compound & space group & functional & result \\
\hline
Rb3Y2ZrS6 & C2/m & r2SCAN+rVV10 & ⟨V_Bader⟩(Rb) 26.3 Å3; ⟨V_Bader⟩(Y) 14.7 Å3; ⟨V_Bader⟩(Zr) 13.6 Å3; ⟨V_Bader⟩(S) 31.1 Å3 \\
KCmO2 & R-3m & r²SCAN & ⟨V_Bader⟩(K) 19.2 Å3; ⟨V_Bader⟩(Cm) 17.9 Å3; ⟨V_Bader⟩(O) 16.0 Å3 \\
MnLi2Ge3O8 & R-3m & r2SCAN+U & ⟨V_Bader⟩(Li) 3.3 Å3; ⟨V_Bader⟩(Mn) 10.2 Å3; ⟨V_Bader⟩(Ge) 6.2 Å3; ⟨V_Bader⟩(O) 13.7 Å3 \\
TbMnSi & P4/nmm & r²SCAN & ⟨V_Bader⟩(Tb) 19.1 Å3; ⟨V_Bader⟩(Mn) 13.9 Å3; ⟨V_Bader⟩(Si) 25.2 Å3 \\
FeYLa2Ca & P4/mmm & r²SCAN & ⟨V_Bader⟩(Ca) 23.1 Å3; ⟨V_Bader⟩(La) 36.1 Å3; ⟨V_Bader⟩(Y) 36.9 Å3; ⟨V_Bader⟩(Fe) 34.2 Å3 \\
SnCeCsSe4 & P21/m & r2SCAN+rVV10 & ⟨V_Bader⟩(Cs) 39.2 Å3; ⟨V_Bader⟩(Ce) 21.9 Å3; ⟨V_Bader⟩(Sn) 19.5 Å3; ⟨V_Bader⟩(Se) 37.8 Å3 \\
SnRh6V & P4/mmm & r²SCAN & ⟨V_Bader⟩(V) 9.0 Å3; ⟨V_Bader⟩(Rh) 15.1 Å3; ⟨V_Bader⟩(Sn) 14.2 Å3 \\
Ti3MnS8 & R-3m & r2SCAN+rVV10 & ⟨V_Bader⟩(Mn) 9.0 Å3; ⟨V_Bader⟩(Ti) 8.6 Å3; ⟨V_Bader⟩(S) 25.0 Å3 \\
Cd2Ge3O8 & C2/m & r²SCAN & ⟨V_Bader⟩(Cd) 15.0 Å3; ⟨V_Bader⟩(Ge) 6.2 Å3; ⟨V_Bader⟩(O) 12.4 Å3 \\
BiSn3Zn4Sr2 & P-4m2 & r²SCAN & ⟨V_Bader⟩(Sr) 21.2 Å3; ⟨V_Bader⟩(Zn) 19.9 Å3; ⟨V_Bader⟩(Sn) 32.3 Å3; ⟨V_Bader⟩(Bi) 33.3 Å3 \\
Pt9FeSc2 & P4/mmm & r²SCAN & ⟨V_Bader⟩(Sc) 9.1 Å3; ⟨V_Bader⟩(Fe) 9.6 Å3; ⟨V_Bader⟩(Pt) 17.4 Å3 \\
Cm5Ru2O12 & C2/m & r²SCAN & ⟨V_Bader⟩(Cm) 17.3 Å3; ⟨V_Bader⟩(Ru) 10.3 Å3; ⟨V_Bader⟩(O) 13.4 Å3 \\
MnP2S6 & R3 & r2SCAN+rVV10 & ⟨V_Bader⟩(Mn) 9.7 Å3; ⟨V_Bader⟩(P) 11.0 Å3; ⟨V_Bader⟩(S) 26.0 Å3 \\
WMoCr & I4mm & r²SCAN & ⟨V_Bader⟩(W) 16.7 Å3; ⟨V_Bader⟩(Mo) 15.3 Å3; ⟨V_Bader⟩(Cr) 11.2 Å3 \\
Cs4H2BrF & Imma & r2SCAN+rVV10 & ⟨V_Bader⟩(Cs) 40.5 Å3; ⟨V_Bader⟩(H) 21.9 Å3; ⟨V_Bader⟩(Br) 43.3 Å3; ⟨V_Bader⟩(F) 21.0 Å3 \\
La4ON2 & R-3m & r2SCAN+rVV10 & ⟨V_Bader⟩(La) 25.4 Å3; ⟨V_Bader⟩(O) 14.2 Å3; ⟨V_Bader⟩(N) 16.3 Å3 \\
Sm2BaTe4 & Pnma & r2SCAN+rVV10 & ⟨V_Bader⟩(Ba) 28.8 Å3; ⟨V_Bader⟩(Sm) 20.1 Å3; ⟨V_Bader⟩(Te) 46.7 Å3 \\
CdAlBiTe & R3m & r2SCAN+rVV10 & ⟨V_Bader⟩(Cd) 25.4 Å3; ⟨V_Bader⟩(Al) 12.2 Å3; ⟨V_Bader⟩(Bi) 50.1 Å3; ⟨V_Bader⟩(Te) 44.3 Å3 \\
La5Zn2Sn5 & C2/m & r²SCAN & ⟨V_Bader⟩(La) 25.5 Å3; ⟨V_Bader⟩(Zn) 20.8 Å3; ⟨V_Bader⟩(Sn) 36.6 Å3 \\
C26H36Al2Cl6N2 & P-1 & r2SCAN+rVV10 & ⟨V_Bader⟩(N) 12.2 Å3; ⟨V_Bader⟩(H) 6.7 Å3; ⟨V_Bader⟩(Al) 4.4 Å3; ⟨V_Bader⟩(C) 9.4 Å3; ⟨V_Bader⟩(Cl) 34.8 Å3 \\
La4AuGa & P21/m & r²SCAN & ⟨V_Bader⟩(La) 28.4 Å3; ⟨V_Bader⟩(Au) 35.6 Å3; ⟨V_Bader⟩(Ga) 33.2 Å3 \\
Cu3Zn & Pmmn & r²SCAN & ⟨V_Bader⟩(Cu) 12.0 Å3; ⟨V_Bader⟩(Zn) 11.7 Å3 \\
Cd3SeF4 & Cc & r²SCAN & ⟨V_Bader⟩(Cd) 16.8 Å3; ⟨V_Bader⟩(Se) 32.8 Å3; ⟨V_Bader⟩(F) 14.6 Å3 \\
Sc6BiSe4 & Cmcm & r²SCAN & ⟨V_Bader⟩(Bi) 41.7 Å3; ⟨V_Bader⟩(Sc) 13.4 Å3; ⟨V_Bader⟩(Se) 29.2 Å3 \\